r2SCAN meta-GGA run on platinum dialuminide in Fm-3m, no. 225, Ta_{Pt} defect, chemical-potential range limited by precipitation of the pure elements or by vacancies forming spontaneously, without other compounds as competing phases (remark: not checked against measurements) finished: solution energy (Pt-rich, Ta from bulk Ta) = 5.25 eV, solution energy (Al-rich, Ta from bulk Ta) = 2.35 eV
HSE06 on r2SCAN geometries run on an extra Ba atom in porous organosilicate glass (SiCOH) with two methyl groups to three Si, charge +2, mean over cells (remark: not checked against measurements; the glass is a bond-switching model) finished: barrier to migrate 10 Å from its lowest site = 1.34 eV
DFT (PBEsol) run on Sr4Hf3O10 member of the Ruddlesden-Popper homologous series, film orientation: (001), biaxial strain: 0%, SG: P21/c (remark: not checked against measurements; the Ruddlesden-Popper cell can't hold tilts that may lower it) finished: computed band gap = 4.17 eV
PBEsol ΔSCF on r2SCAN+rVV10 geometries run on bare m-ZrO2(-111) surface, surface Zr atom (bonded to 6 O, and to O of the adsorbate; 1.3 Å below the adsorbate-free surface's top heavy atom) beside intact adsorbed H2O2, adsorbed at an areal density of 0.75/nm² (remark: its lab check passed, but had no case like this; its calibration, in a metal, may not carry over; at best metastable, as a reacted form is lower; less sure for a transition metal in a compound) finished: core-level Zr 3d5/2 binding energy (from the vacuum level of the adsorbate-free surface, calibrated to one measured line) = 186.41 eV
HISS + one-dimensional multiphonon theory with HSE06 coupling run on indium gallium zinc oxide in P2/m, no. 10, O_{i}–W_{In} complex, cation-ordered structure, In site coordinated by 6 O, average distance 2.19 Å, total magnetic moment 1 μB for q = +2 and 0 μB for q = +1, metastable configuration for q = +1 (remark: one charge is never the lowest (negative U); from an extrapolated curve; other routes probably dominate; such values missed their lab check badly, and real capture can be far faster) finished: direct multiphonon capture cross-section at 300 K (hole capture at charge +1) = 1.2e-19 cm²
PBEsol on r2SCAN+rVV10 geometries run on orthorhombic (Pca2_1) Hf0.5Zr0.5O2(001) ferroelectric capacitor with N-terminated TiN(111) electrodes at zero bias, abrupt-interface monodomain model, ordered alloy 8 cation planes thick, TiN (rock salt) epitaxially strained to the film, P vs. cubic fluorite, added H coverage of 1/2 per outermost cation at the upper interface, P toward the lower interface (remark: not checked against measurements; an electrode reconstructed; an electrode reconstructed in the reference capacitor) finished: shift of the top interface's electron barrier from the stoichiometric interface's = -0.64 eV
harmonic transition-state theory on RPBE//rev-vdW-DF2 run on CHCCHCCF2* → CCCHCCF2* + H*, Al/Cu-terminated θ-CuAl2(101) (remark: the surface itself rearranges) finished: log10 of the forward rate constant in s⁻¹ (200 °C) = 1.1, log10 of the forward rate constant in s⁻¹ (300 °C) = 3.3, log10 of the forward rate constant in s⁻¹ (400 °C) = 4.9, log10 of the backward rate constant in s⁻¹ (300 °C, per site at unit coverages) = 3.7, log10 of the reaction probability per collision from the gas (300 °C) = -1.4
PBEsol ΔSCF on r2SCAN geometries run on zinc-blende GaP in F-43m, N on P's site next to a vacancy of P, charge +1, atom: N with 4 Ga at 1.96 to 2.09 Å, part of the defect (remark: such values missed their lab check; one k-point can split like atoms by about 0.3 eV) finished: core-level N 1s binding-energy shift (relative to N on P's site at charge 0) = 0.39 eV
r2SCAN molecular dynamics run on fluorinated monoclinic HfO2(-111) surface with 18.3 F atoms per nm², one impact of a neutral 25 eV Ar atom, impinging along the normal, lateral distances 1.88 Å to F raised 1.8 Å above the top and 1.18 Å to F raised 1.2 Å above the top, 0 K slab, depths referenced to the host's top atom (positive below, negative above) (remark: the total energy wasn't well conserved; one trajectory, not a mean) finished: gain in potential energy (at 1.2 fs) = -0.01 eV, gain in potential energy (at 7.1 fs) = 0.11 eV, gain in potential energy (at 13.1 fs) = 1.17 eV, gain in potential energy (at 19.3 fs) = 5.51 eV, gain in potential energy (at 22.1 fs) = 7.61 eV, gain in potential energy (at 27 fs) = 8.05 eV
LAK on r2SCAN geometries run on MgZnO2 (Pmc21) with Si replacing 12.5% of the Zn atoms, i.e. 2.6×10²¹ Si atoms per cm³, chemically ordered alloy, neutral supercell dopants, host r2SCAN lattice constants, m site symmetry, SOC neglected (remark: not checked against measurements; the host is distorted throughout the cell; one dopant per cell can't show mixed charge states) finished: number of free carriers per dopant in the host's bands = 0.00
r2SCAN ΔSCF on r2SCAN+rVV10 geometries run on clean InP(110) slab, surface In atom (bonded to 3 P, and to O of the adsorbate; 0.2 Å below the adsorbate-free surface's top heavy atom) beside the adsorbed product of the step H2O → OH* + H* (H2O dissociates at a bond to H), adsorbed at an areal density of 0.68/nm² (remark: its lab check passed, but had no case like this; the product may have lower forms) finished: core-level In 3d5/2 binding-energy shift (relative to the substrate's own line) = -0.34 eV, initial-state part of the In 3d5/2 shift (relative to the substrate's own line) = -0.72 eV, final-state (screening) part of the In 3d5/2 shift (relative to the substrate's own line) = 0.38 eV
TASK run on O interstitial near the Al2O3/Al0.25Ga0.75N(0001) interface, 0.9 Å into the amorphous Al2O3 from interface 1, the Ga face, (0001), of Al0.25Ga0.75N against Al2O3, bonded to 3 Al at charge +1, bonded to 3 Al at charge -2 (remark: one site in one model; one charge is only metastable; the glass itself may hold the carrier; the defect moves or rebonds away from this site; its depth differs with its charge; the same calculation in HSE06 missed its lab check) finished: transition level above valence band of Al0.25Ga0.75N (+1/0) = -0.10 eV
rev-vdW-DF2 run on IrH(PF3)4* → Ir(PF3)4* + H* on Ir(111) precovered with 5.0 O/nm², in-plane cell area 1.61 nm² (remark: the saddle is mainly another motion than the bond's breaking) finished: Ir-H distance in the transition state (breaking bond) = 1.92 Å, magnitude of the transition state's imaginary frequency (rigid slab) = 70 cm-1, net Bader charge on the adsorbate in the transition state = 0.35 e, zero-point correction to the forward barrier = -0.05 eV
TASK run on F_i near the a-HfO2/a-InGaZn4O7 interface, distance to interface 1 = 4.6 Å, in a-HfO2, CN(Hf) = 2 at q = +1, CN(Hf) = 3 at q = -1 (remark: one site in one model; a metastable level in HSE06; includes a wider rearrangement of the stack; the same calculation in HSE06 missed its lab check) finished: transition level above valence band of amorphous InGaZn4O7 (0/-1) = 0.54 eV
r2SCAN ΔSCF run on amorphous In-Zn-O with In:Zn = 1:3, O atom (neighbours Zn at 2.06 Å (which has 4 O), Zn at 2.08 Å (4 O), In at 2.13 Å (4 O), In at 2.17 Å (5 O); 2.64 Å from the defect) at an O vacancy holding one H (charge +1; as H on metal; the missing O was bonded to 1 In and 3 Zn; nearest metals Zn at 1.7 Å, Zn at 2.2 Å, In at 2.2 Å, Zn at 2.5 Å and Zn at 3.2 Å) (remark: not checked against measurements; a learned potential made the glass; without the cell's charged background, about 0.2 eV higher per unit of positive charge) finished: core-level O 1s binding-energy shift (relative to its element's mean in the defect-free film) = 0.52 eV
rev-vdW-DF2 on r2SCAN+rVV10 geometries run on isolated Nb atom on defective free-standing ML GaSe (one V_Se, upper face) (remark: not checked against measurements; a trap on the path costs more to leave; from below, a trap on the path costs more to leave; assumes that the spin changes freely; leaving the opening costs more) finished: barrier to pass through the sheet from where it lands (from above) = 2.20 eV
r2SCAN+rVV10 run on GaN(10-10) surface passivated with one fluorine atom on every top-layer gallium and one hydrogen atom on every top-layer nitrogen, etch step *Ga + *NH2 + HF(g) → *Ga-F + NH3(g) (HF turning NH2 into NH3; once the site has reacted with 1 HF), simulation cell of 0.99 nm² (remark: the saddle covers only a later part of the step) finished: change in the cell's outward dipole (at the transition state, from the surface before the step) = 0.03 e Å
PBE0-D3(BJ)//ωB97X-D3(BJ) run on the gas-phase dissociative electron attachment e⁻ + Hf(NMe2)3(OSiH3) → Hf(NMe2)3⁻ + SiH3O (remark: not checked against measurements) finished: thermochemical threshold energy at 0 K = 5.87 eV
HSE06-D3(BJ)//r2SCAN+rVV10 run on germanium (100) surface in the 2×1 reconstruction with one hydrogen atom at each end of every dimer, etch step (*Ge)2(*GeH)Ge(OCH3) + H2O(g) → (*Ge)2Ge(OCH3)(OH) + *GeH2 (H2O breaking the Ge-Ge dimer bond), simulation cell of 1.28 nm² (remark: r2SCAN+rVV10 missed its lab check on barriers) finished: activation barrier (from the adsorbed state) = 1.33 eV, transition-state energy (relative to the separated reactants) = 0.95 eV, reverse barrier = 1.02 eV
r2SCAN meta-GGA run on wurtzite aluminium nitride, Sb_{N} defect, total spin moment of 0 μB in the +4 charge state and 1 μB in the +3 charge state, with a metastable structure in the +3 charge state (remark: one charge is never the lowest (negative U); the spin is unsure; an unsure charge correction; one charge would lose its carrier to a band; this method missed its lab check) finished: transition level above valence band (+4/+3) = -0.14 eV, transition level below conduction band (+4/+3) = 5.05 eV
ωB97M-V//ωB97X-D3(BJ) run on gaseous TaOBr, name: bromooxotantalum (remark: not checked against measurements; a ground state's spin is unsure; lacks much of the ion's spin-orbit lowering) finished: adiabatic electron affinity = 1.96 eV
HSE06 on r2SCAN geometries run on amorphous In-Ga oxide (In:Ga = 2:1), O atom (bonded to 2 In and 1 Ga; 2.77 Å from the defect) at an O vacancy (charge +2; the missing O was bonded to 3 In and 1 Ga; nearest metals In at 2.4 Å, Ga at 2.5 Å, In at 2.5 Å, In at 2.6 Å and Ga at 3.3 Å) (remark: such values missed their lab check; a learned potential made the glass; includes a lasting rearrangement of the glass) finished: quadrupole coupling C_Q of ¹⁷O = 4.12 MHz
ωB97X-D3(BJ) run on oxidative addition reaction Rh(CH2CHCH2)(CO)2 + CH3CH2I → Rh(CH2CHCH2)(C2H5)I(CO)2 in the gas phase (remark: the path may end in a higher isomer of the product) finished: zero-point contribution to the reaction enthalpy = 8.2 kJ/mol
HSE06 ΔSCF on r2SCAN+rVV10 geometries run on hydroxylated (111) surface of MgO with a bridging OH coverage of 13.1 nm⁻², C atom (bonded to 3 H and N; C-N 1.45 Å; one of 6 alike) of intact adsorbed Hf(NMe2)4, adsorbed at an areal density of 1.09/nm² (remark: its lab check passed, but had no case like this) finished: core-level C 1s binding energy (from the vacuum level of the adsorbate-free surface, calibrated to one measured line) = 289.07 eV